compound & case & functional & remark & result \\
\hline
gas-phase dissociative ionization e⁻ + AcOnBu → CH3CH2CH2CH2O⁺ (rearranged) + CH3CO + 2 e⁻ & parent molecule: butyl acetate & ωB97M-V//ωB97X-D3(BJ) & - & 0 K thermochemical threshold energy 10.23 eV \\
S* on clean W(110) & surface coverage 0.88 /nm² & r2SCAN+rVV10 & - & shortest S(adsorbate)-W(surface) bond length 2.39 Å \\
gas-phase reaction RhF3 → RhF2 + F & - & rev-vdW-DF2//PBE0-D3(BJ) & not checked against measurements & enthalpy change for the reaction at 298 K 321.4 kJ/mol \\
m-HfO2 & pair made of a vacancy on the O sublattice and substitutional La on the Hf site, O site type: 3 × Hf at mean 2.08 Å, spin polarization 1 μB at q = 0 and 0 μB at q = -1 & DFT (r2SCAN) & - & mass-weighted atomic displacement between the relaxed 0 and -1 charge states 2.72 amu^½ Å; ΔR_max between charge states 0 and -1 0.15 Å \\